Compound	System	Method	Remark	Result
reaction Ta(HN(CH3)2)(N(CH3)2)3N* → Ta(N(CH3)2)3N* + HN(CH3)2* on N-terminated ε-TaN(10-11)	-	harmonic transition-state theory on optB88-vdW//rev-vdW-DF2	the same calculation in rev-vdW-DF2 missed its lab check on barriers	log10 of the forward rate constant in s⁻¹ at 200 °C 12.0; log10 of the forward rate constant in s⁻¹ at 300 °C 12.3; log10 of the forward rate constant in s⁻¹ at 400 °C 12.5; log10 of the reverse reaction rate per site in s⁻¹ at unit coverages and 300 °C -5.3
elementary step CH2C(O)CHC(CH)O* + * → CH2C(O)CHC(C)O* + H* on Rh(100)	-	harmonic transition-state theory on RPBE//rev-vdW-DF2	-	log10 of the forward rate constant in s⁻¹ at 200 °C 9.8; log10 of the forward rate constant in s⁻¹ at 300 °C 10.6; log10 of the forward rate constant in s⁻¹ at 400 °C 11.1; log10 of the reverse reaction rate per site in s⁻¹ at unit coverages and 300 °C 6.7
reaction Hf(NH2)CpCl* → Hf(NH2)Cl* + (Cp)* on Hf/N-terminated HfN(100)	-	harmonic transition-state theory on RPBE//rev-vdW-DF2	a much lower path may exist	log10 of the forward rate constant in s⁻¹ at 200 °C -1.8; log10 of the forward rate constant in s⁻¹ at 300 °C 0.8; log10 of the forward rate constant in s⁻¹ at 400 °C 2.6; log10 of the reverse reaction rate per site in s⁻¹ at unit coverages and 300 °C 5.0
reaction Ir(Me-amd)(CO)2* + O* → Ir(Me-amd)(CO)* + CO2* on Ir(111) precovered with 7.4 O per nm²	1.61 nm² cell, Me-amd: N,N'-dimethylacetamidinate	harmonic transition-state theory on r2SCAN+rVV10//rev-vdW-DF2	the same calculation in rev-vdW-DF2 missed its lab check on clean surfaces' barriers; the barrier may be too high, as the path starts above the reactants' lowest state; the barrier may be too low, as DFT didn't follow the whole path; DFT didn't follow the whole path; may be too fast, as any rise to the separated fragments isn't counted	log10 of the site-normalized forward rate constant in s⁻¹ at unit coverages, 200 °C -5.2; log10 of the site-normalized forward rate constant in s⁻¹ at unit coverages, 300 °C -1.8; log10 of the site-normalized forward rate constant in s⁻¹ at unit coverages, 400 °C 0.7
the reaction CH2OH* → HCHO* + H* on Al/Cu-terminated η2-CuAl(001) (axes b < c < a)	-	harmonic transition-state theory on RPBE//rev-vdW-DF2	-	log10 of the forward rate constant in s⁻¹ at 200 °C 7.2; log10 of the forward rate constant in s⁻¹ at 300 °C 8.2; log10 of the forward rate constant in s⁻¹ at 400 °C 9.0; log10 of the reverse reaction rate per site in s⁻¹ at unit coverages and 300 °C 3.4
reaction H2O* + O* → 2 OH* on Al-terminated D023-ZrAl3(110)	-	harmonic transition-state theory on optB88-vdW//rev-vdW-DF2	the same calculation in rev-vdW-DF2 missed its lab check on barriers; the barrier may be too low, as DFT didn't follow the whole path	log10 of the site-normalized forward rate constant in s⁻¹ at unit coverages, 200 °C 11.1; log10 of the site-normalized forward rate constant in s⁻¹ at unit coverages, 300 °C 11.2; log10 of the site-normalized forward rate constant in s⁻¹ at unit coverages, 400 °C 11.3; log10 of the reverse reaction rate per site in s⁻¹ at unit coverages and 300 °C 4.5
loss of one F atom from adsorbed SiH2F to the Co/Si-terminated CoSi2(110) surface, leaving SiH2* and F*	-	harmonic transition-state theory on r2SCAN+rVV10//rev-vdW-DF2	the same calculation in rev-vdW-DF2 missed its lab check on barriers	log10 of the forward rate constant in s⁻¹ at 200 °C 3.5; log10 of the forward rate constant in s⁻¹ at 300 °C 5.2; log10 of the forward rate constant in s⁻¹ at 400 °C 6.3; log10 of the reverse reaction rate per site in s⁻¹ at unit coverages and 300 °C 6.3
SiHI3_ads → SiI3_ads + H_ads on silicon-terminated Mo5Si3(110)	-	harmonic transition-state theory on optB88-vdW//rev-vdW-DF2	the same calculation in rev-vdW-DF2 missed its lab check on barriers; it probably has a faster way to split; DFT didn't follow the whole path	log10 of the forward rate constant in s⁻¹ at 200 °C 9.4; log10 of the forward rate constant in s⁻¹ at 300 °C 10.0; log10 of the forward rate constant in s⁻¹ at 400 °C 10.3; log10 of the reverse reaction rate per site in s⁻¹ at unit coverages and 300 °C -3.1; common logarithm of the reaction probability per molecule striking the surface from the gas at 300 °C -0.2
the reaction CH2C(CH)CH2* → CH2C(C)CH2* + H* on Al-terminated NiAl(100)	-	harmonic transition-state theory on optB88-vdW//rev-vdW-DF2	the same calculation in rev-vdW-DF2 missed its lab check on barriers; an H atom lies under the surface at this top, so a lower path may exist; a much lower path may exist	log10 of the forward rate constant in s⁻¹ at 200 °C -5.1; log10 of the forward rate constant in s⁻¹ at 300 °C -1.9; log10 of the forward rate constant in s⁻¹ at 400 °C 0.3; log10 of the reverse reaction rate per site in s⁻¹ at unit coverages and 300 °C 0.1
reaction Ti(CH3)Cp2* → Ti(CH3)(Cp)* + (Cp)* on N/Ti-terminated TiN(100)	-	harmonic transition-state theory on r2SCAN+rVV10//rev-vdW-DF2	the same calculation in rev-vdW-DF2 missed its lab check on barriers	log10 of the forward rate constant in s⁻¹ at 200 °C 12.5; log10 of the forward rate constant in s⁻¹ at 300 °C 12.6; log10 of the forward rate constant in s⁻¹ at 400 °C 12.7; log10 of the reverse reaction rate per site in s⁻¹ at unit coverages and 300 °C 9.9
the reaction HCl* → Cl* + H* on Si-terminated TaSi2(10-12) precovered with 5.9 Si per nm²	1.53 nm² cell	harmonic transition-state theory on RPBE//rev-vdW-DF2	the search may have missed a lower arrangement of the layer	log10 of the forward rate constant in s⁻¹ at 200 °C 10.4; log10 of the forward rate constant in s⁻¹ at 300 °C 10.6; log10 of the forward rate constant in s⁻¹ at 400 °C 10.7; log10 of the reverse reaction rate per site in s⁻¹ at unit coverages and 300 °C 2.0; common logarithm of the reaction probability per molecule striking the surface from the gas at 300 °C -3.9
the reaction HCHO* → HCO* + H* on Mo(110) precovered with 2.7 CH2CHCH2 per nm²	1.12 nm² cell	harmonic transition-state theory on RPBE//rev-vdW-DF2	-	log10 of the forward rate constant in s⁻¹ at 200 °C 9.2; log10 of the forward rate constant in s⁻¹ at 300 °C 9.9; log10 of the forward rate constant in s⁻¹ at 400 °C 10.4; log10 of the reverse reaction rate per site in s⁻¹ at unit coverages and 300 °C 3.6
loss of H from SiH3Cl* giving SiH2Cl* + H* on Si-terminated MnP-type RhSi(011), axes b < a < c, pre-dosed with 12.6 Si per nm²	supercell area of 1.58 nm²	harmonic transition-state theory on rev-vdW-DF2	this method missed its lab check on clean surfaces' barriers; the search may have missed a lower arrangement of the layer	log10 of the forward rate constant in s⁻¹ at 200 °C 8.1; log10 of the forward rate constant in s⁻¹ at 300 °C 8.7; log10 of the forward rate constant in s⁻¹ at 400 °C 9.1; log10 of the reverse reaction rate per site in s⁻¹ at unit coverages and 300 °C 2.9; common logarithm of the reaction probability per molecule striking the surface from the gas at 300 °C -3.5
decomposition of adsorbed SiH3Cl to adsorbed SiH3 and adsorbed Cl on silicon-terminated tetragonal WSi2(112) with 8.0 preadsorbed chlorine atoms per square nanometer	supercell area of 1.24 nm²	harmonic transition-state theory on rev-vdW-DF2	this method missed its lab check on clean surfaces' barriers; the surface itself rearranges; the layer has a lower arrangement that the search missed; may include a further rebuilding of the surface	log10 of the forward rate constant in s⁻¹ at 200 °C -10.9; log10 of the forward rate constant in s⁻¹ at 300 °C -7.0; log10 of the forward rate constant in s⁻¹ at 400 °C -4.3
loss of one Cl atom from adsorbed RuCl2(CO)3 to the Al/Ru-terminated RuAl(110) surface, leaving RuCl(CO)3* and Cl*	-	harmonic transition-state theory on optB88-vdW//rev-vdW-DF2	the same calculation in rev-vdW-DF2 missed its lab check on barriers; the barrier may be too low, as DFT didn't follow the whole path; it probably has a faster way to split	log10 of the forward rate constant in s⁻¹ at 200 °C 10.7; log10 of the forward rate constant in s⁻¹ at 300 °C 10.9; log10 of the forward rate constant in s⁻¹ at 400 °C 11.0; log10 of the reverse reaction rate per site in s⁻¹ at unit coverages and 300 °C 5.5; common logarithm of the reaction probability per molecule striking the surface from the gas at 300 °C 0.0
the reaction AlH(CH3)2* → Al(CH3)2* + H* on Al/Sc-terminated Al3Sc(111) precovered with 2.5 acac per nm²	2.03 nm² cell, acac: acetylacetonate	harmonic transition-state theory on optB88-vdW//rev-vdW-DF2	the same calculation in rev-vdW-DF2 missed its lab check on clean surfaces' barriers; the layer rearranges into a higher form than its reference, and a lower one may exist	log10 of the forward rate constant in s⁻¹ at 200 °C 9.5; log10 of the forward rate constant in s⁻¹ at 300 °C 10.1; log10 of the forward rate constant in s⁻¹ at 400 °C 10.5; log10 of the reverse reaction rate per site in s⁻¹ at unit coverages and 300 °C 4.4; decadic logarithm of the reactive sticking coefficient at 300 °C in the absence of blocking by the layer 0.0
RuOF4* + Al* → RuOF3* + AlF* on Ru(0001) (13.8 Al/nm² precoverage)	supercell area of 1.02 nm²	harmonic transition-state theory on RPBE//rev-vdW-DF2	an adsorbed state may be short-lived; it may split as it lands; the surface itself rearranges; the barrier may be too high, as the path starts above the reactants' lowest state; the barrier may be too low, as DFT didn't follow the whole path; may be too fast, as any rise to the separated fragments isn't counted	log10 of the site-normalized forward rate constant in s⁻¹ at unit coverages, 200 °C -3.1; log10 of the site-normalized forward rate constant in s⁻¹ at unit coverages, 300 °C -0.2; log10 of the site-normalized forward rate constant in s⁻¹ at unit coverages, 400 °C 1.9
reaction Ni(dmap)2* → Ni(CH3N(CH3)CHCH(CH3)O)(dmap)* + H* on Ni/Si-terminated NiSi(111) precovered with 7.8 Ni per nm²	1.54 nm² cell, dmap: 1-dimethylamino-2-propoxide	harmonic transition-state theory on r2SCAN+rVV10//rev-vdW-DF2	the same calculation in rev-vdW-DF2 missed its lab check on clean surfaces' barriers; may be too fast, as any rise to the separated fragments isn't counted	log10 of the forward rate constant in s⁻¹ at 200 °C -1.1; log10 of the forward rate constant in s⁻¹ at 300 °C 1.4; log10 of the forward rate constant in s⁻¹ at 400 °C 3.1; common logarithm of the reaction probability per molecule striking the surface from the gas at 300 °C 0.0
Ta(CH3)3Cl2* → Ta(CH3)2Cl2* + CH3* on Al-terminated Al3Ta(110) with 5.0 C2H5 nm⁻² preadsorbed	supercell area of 1.4 nm²	harmonic transition-state theory on optB88-vdW//rev-vdW-DF2	the same calculation in rev-vdW-DF2 missed its lab check on clean surfaces' barriers; the barrier may be too high, as the path starts above the reactants' lowest state; a lower path may have been missed; may be too fast, as any rise to the separated fragments isn't counted; DFT didn't follow the whole path	log10 of the forward rate constant in s⁻¹ at 200 °C -4.3; log10 of the forward rate constant in s⁻¹ at 300 °C -1.5; log10 of the forward rate constant in s⁻¹ at 400 °C 0.5; decadic logarithm of the reactive sticking coefficient at 300 °C in the absence of blocking by the layer -13.8
the reaction CHCCH2O* → CHCCHO* + H* on Co(0001)	-	harmonic transition-state theory on RPBE//rev-vdW-DF2	-	log10 of the forward rate constant in s⁻¹ at 200 °C 7.9; log10 of the forward rate constant in s⁻¹ at 300 °C 8.8; log10 of the forward rate constant in s⁻¹ at 400 °C 9.5; log10 of the reverse reaction rate per site in s⁻¹ at unit coverages and 300 °C 7.2
MoCl5* + Si* → MoCl4* + SiCl* step on Si-terminated Mo3Si(110) bearing a Si precoverage of 8.9 atoms per nm²	supercell area of 1.35 nm²	harmonic transition-state theory on rev-vdW-DF2	this method missed its lab check on clean surfaces' barriers; it may split as it lands; may be too fast, as any rise to the separated fragments isn't counted	log10 of the site-normalized forward rate constant in s⁻¹ at unit coverages, 200 °C 5.4; log10 of the site-normalized forward rate constant in s⁻¹ at unit coverages, 300 °C 6.7; log10 of the site-normalized forward rate constant in s⁻¹ at unit coverages, 400 °C 7.7
the reaction CH3C(CH)CH* → CH3C(C)CH* + H* on Al/Cu-terminated θ-CuAl2(101)	-	harmonic transition-state theory on optB88-vdW//rev-vdW-DF2	the same calculation in rev-vdW-DF2 missed its lab check on barriers; the surface itself rearranges	log10 of the forward rate constant in s⁻¹ at 200 °C 0.5; log10 of the forward rate constant in s⁻¹ at 300 °C 2.7; log10 of the forward rate constant in s⁻¹ at 400 °C 4.2
dissociation of TiF4* into TiF3* and F* on the Si-terminated C54 TiSi2(111) surface precovered with 17.6 H atoms/nm²	supercell area of 1.36 nm²	harmonic transition-state theory on optB88-vdW//rev-vdW-DF2	the same calculation in rev-vdW-DF2 missed its lab check on clean surfaces' barriers; the surface itself rearranges; the layer has a lower arrangement that the search missed; the layer rearranges into a higher form than its reference, and a lower one may exist; the search may have missed a lower arrangement of the layer; may include a further rebuilding of the surface; may be too fast, as any rise to the separated fragments isn't counted	log10 of the forward rate constant in s⁻¹ at 200 °C 1.4; log10 of the forward rate constant in s⁻¹ at 300 °C 3.1; log10 of the forward rate constant in s⁻¹ at 400 °C 4.3
the reaction SiBr2Cl* → SiBr2* + Cl* on Sc/Si-terminated ScSi(010) (axes c < a < b)	-	harmonic transition-state theory on optB88-vdW//rev-vdW-DF2	the same calculation in rev-vdW-DF2 missed its lab check on barriers; the barrier may be too low, as DFT didn't follow the whole path	log10 of the forward rate constant in s⁻¹ at 200 °C 11.3; log10 of the forward rate constant in s⁻¹ at 300 °C 11.5; log10 of the forward rate constant in s⁻¹ at 400 °C 11.6; log10 of the reverse reaction rate per site in s⁻¹ at unit coverages and 300 °C 0.1
the reaction SiH2I2* → SiH2I* + I* on Si-terminated NbSi2(10-12) precovered with 13.7 Si per nm²	1.53 nm² cell	harmonic transition-state theory on rev-vdW-DF2	this method missed its lab check on clean surfaces' barriers; the layer has a lower arrangement that the search missed	log10 of the forward rate constant in s⁻¹ at 200 °C 10.4; log10 of the forward rate constant in s⁻¹ at 300 °C 10.7; log10 of the forward rate constant in s⁻¹ at 400 °C 11.0; common logarithm of the reaction probability per molecule striking the surface from the gas at 300 °C -0.8
the reaction SiH3CH3* → SiH2CH3* + H* on Si-terminated tetragonal MoSi2(112) precovered with 16.9 F per nm²	1.24 nm² cell	harmonic transition-state theory on r2SCAN+rVV10//rev-vdW-DF2	the same calculation in rev-vdW-DF2 missed its lab check on clean surfaces' barriers; the surface itself rearranges; the layer has a lower arrangement that the search missed; the layer rearranges into a higher form than its reference, and a lower one may exist; may include a further rebuilding of the surface; only an estimate, as no saddle converged	log10 of the forward rate constant in s⁻¹ at 200 °C -4.5; log10 of the forward rate constant in s⁻¹ at 300 °C -1.8; log10 of the forward rate constant in s⁻¹ at 400 °C 0.1
Cu(CH3NC(CH3)NCH2)* → Cu* + CH3NC(CH3)NCH2* on Cu(111)	-	harmonic transition-state theory on rev-vdW-DF2	this method missed its lab check on barriers	log10 of the forward rate constant in s⁻¹ at 200 °C 9.0; log10 of the forward rate constant in s⁻¹ at 300 °C 9.5; log10 of the forward rate constant in s⁻¹ at 400 °C 9.9; log10 of the reverse reaction rate per site in s⁻¹ at unit coverages and 300 °C 10.4
decomposition of SiH2Cl2* to SiHCl2* + H* on Ru/Si-terminated RuSi(110) in the CsCl structure type, preloaded with 14.4 Si/nm²	supercell area of 0.97 nm²	harmonic transition-state theory on r2SCAN+rVV10//rev-vdW-DF2	the same calculation in rev-vdW-DF2 missed its lab check on clean surfaces' barriers	log10 of the forward rate constant in s⁻¹ at 200 °C 4.0; log10 of the forward rate constant in s⁻¹ at 300 °C 5.4; log10 of the forward rate constant in s⁻¹ at 400 °C 6.4; common logarithm of the reaction probability per molecule striking the surface from the gas at 300 °C -7.3
surface step Si3H8* → SiH3SiHSiH3* + H* on the Ni termination of δ-Ni2Si(100) (cell axes b < a < c) covered beforehand with 2.9 CH2CHCH2 per nm²	supercell area of 1.05 nm²	harmonic transition-state theory on rev-vdW-DF2	this method missed its lab check on clean surfaces' barriers; the layer rearranges into a higher form than its reference, and a lower one may exist; an adsorbate has partly split; it may split as it lands	log10 of the forward rate constant in s⁻¹ at 200 °C 11.0; log10 of the forward rate constant in s⁻¹ at 300 °C 11.4; log10 of the forward rate constant in s⁻¹ at 400 °C 11.7